Simulation summary

With B3LYP-D4/C-PCM, we obtain for the first reaction intermediate in the hydrolytic scission of the Si–O linkage of Si(OSiH$_3$)F$_2$–OSiH$_3$ (modelling SiO$_2$) by H2O in water (4 further explicit waters, in pure water, associative path; at this point: adduct) a silicon–oxygen separation along the bond to the leaving group of 1.643 angstrom.
With B3LYP-D4/C-PCM, we obtain for the second intermediate in the aqueous cleavage of the Si-O bond of Si(OH)2-O in the ring Si(OH)2O(SiH2O)3 (a cluster model of SiO2) by HF2⁻ with NH4⁺ (3 further explicit waters, etchant at 1 mol/L, its parts already together, associative path; at this point: adduct) a silicon–oxygen separation along the bond to the leaving group of 2.006 angstrom, a length of the new Si-F bond of 1.678 angstrom and a ∠(new ligand–central atom–leaving group) of 176 deg.
With B3LYP-D4/C-PCM, we obtain for the second transition state of water attack on the SiO$_2$ model cluster Si(OH)$_2$F-OSiH$_3$ in aqueous solution (Si–O cleavage pathway) (2 further explicit waters, in pure water, associative path; at this point: H transfer) a silicon–oxygen separation along the bond to the leaving group of 1.727 angstrom and an imag. freq. (abs. value) of 422 cm-1.
With B3LYP-D4/C-PCM, we obtain for the third intermediate in the aqueous cleavage of the Si-O bond of Si(OSiH3)3-OSiH3 (a cluster model of SiO2) by two HF (3 further explicit waters, etchant at 1 mol/L, its parts already together, associative path; at this point: adduct) a silicon–oxygen separation along the bond to the leaving group of 2.015 angstrom, a length of the new Si-F bond of 1.691 angstrom and a ∠(new ligand–central atom–leaving group) of 178 deg.
With B3LYP-D4/C-PCM, we obtain for the third transition state in the aqueous cleavage of the Si-O bond of Si-OH at a corner of the cage Si4O6, whose other corners bear H (a cluster model of SiO2) by OH⁻ (3 further explicit waters, etchant at 1 mol/L, associative path; at this point: Si-O breaks) a silicon–oxygen separation along the bond to the leaving group of 2.490 angstrom and an imag. freq. (abs. value) of 73 cm-1.
Calculations on third intermediate, HF$_2$⁻(aq) cleavage of Si-O in SiF$_3$-OSi(OH)$_3$ (cluster model of SiO$_2$) (1 further explicit water, etchant at 1 mol/L, associative path; at this point: adduct) with B3LYP-D4/C-PCM yield a silicon–oxygen separation along the bond to the leaving group of 1.952 angstrom.
With B3LYP-D4/C-PCM, we obtain for the second transition state in the aqueous cleavage of the Si-O bond of Si(OH)F2-OH by water (helped by H3PO4) (3 further explicit waters, etchant at 1 mol/L, associative path; at this point: H transfer) a silicon–oxygen separation along the bond to the leaving group of 1.674 angstrom and an imag. freq. (abs. value) of 493 cm-1.
Calculations on the first transition state in the aqueous cleavage of the Si-O bond of Si(CH3)2(OH)-OSiH3 (a cluster model of a low-k organosilicate) by water (helped by NH3) (3 further explicit waters, etchant at 1 mol/L, associative path; at this point: Si-O forms and H transfer) with B3LYP-D4/C-PCM yield a silicon–oxygen separation along the bond to the leaving group of 1.781 angstrom, an imag. freq. (abs. value) of 866 cm-1, an internuclear distance of the nascent Si–O bond of 2.051 angstrom and a ∠(incoming group···central atom–leaving group) of 171 deg.
Calculations on the intermediate in the aqueous cleavage of the Si-O bond of Si(CH=CH2)(CH3)2-OSiH3 (a cluster model of a silylated oxide or low-k film) by water (helped by H3PO4) (3 further explicit waters, etchant at 1 mol/L, associative path; at this point: adduct) with B3LYP-D4/C-PCM yield a silicon–oxygen separation along the bond to the leaving group of 2.060 angstrom.
Calculations on the first reaction intermediate in the H$_3$O⁺-assisted hydrolytic scission of the Si–O linkage of Si(OH)F$_2$–OSiH$_3$ (modelling SiO$_2$) in water (6 further explicit waters, etchant at 1 mol/L, associative path; at this point: adduct) with B3LYP-D4/C-PCM yield a silicon–oxygen separation along the bond to the leaving group of 1.660 angstrom.
With B3LYP-D4/C-PCM, we obtain for the intermediate in the aqueous cleavage of the Si-O bond of Si(CH2Cl)(CH3)2-OSiH3 (a cluster model of a silylated oxide or low-k film) by HF (3 further explicit waters, etchant at 1 mol/L, associative path; at this point: adduct) a silicon–oxygen separation along the bond to the leaving group of 1.795 angstrom, a length of the new Si-F bond of 1.966 angstrom and a ∠(new ligand–central atom–leaving group) of 169 deg.
Calculations on the third transition state in the aqueous cleavage of the Si-O bond of SiF3-OGa(OH)2(H2O) (a cluster model of a silicate of Ga) by F⁻ (3 further explicit waters, etchant at 1 mol/L, associative path; at this point: Si-O forms) with B3LYP-D4/C-PCM yield a silicon–oxygen separation along the bond to the leaving group of 1.713 angstrom, an imag. freq. (abs. value) of 80 cm-1, an internuclear distance of the nascent Si–O bond of 2.961 angstrom and a ∠(incoming group···central atom–leaving group) of 72 deg.
Calculations on the first transition state in the aqueous cleavage of the Si-O bond of Si(NH2)2(OH)-OSiH3 (a cluster model of silicon oxynitride) by H2F3⁻ (3 further explicit waters, etchant at 1 mol/L, associative path; at this point: Si-F forms) with B3LYP-D4/C-PCM yield a silicon–oxygen separation along the bond to the leaving group of 1.643 angstrom, an imag. freq. (abs. value) of 122 cm-1, an internuclear distance of the nascent Si–F bond of 2.410 angstrom and a ∠(incoming group···central atom–leaving group) of 177 deg.
With B3LYP-D4/C-PCM, we obtain for the third intermediate in breaking the Si-O bond of the SiO$_2$ model cluster SiF$_3$-OSi(OH)$_3$ with HF in water (6 further explicit waters, etchant at 1 mol/L, associative path; at this point: adduct) a silicon–oxygen separation along the bond to the leaving group of 1.906 angstrom.
Calculations on the fourth transition state in the aqueous cleavage of the Si-O bond of SiF3-OZr(OH)3 (a cluster model of a silicate of Zr) by F⁻ (3 further explicit waters, etchant at 1 mol/L, associative path; at this point: Si-O breaks) with B3LYP-D4/C-PCM yield a silicon–oxygen separation along the bond to the leaving group of 2.922 angstrom and an imag. freq. (abs. value) of 94 cm-1.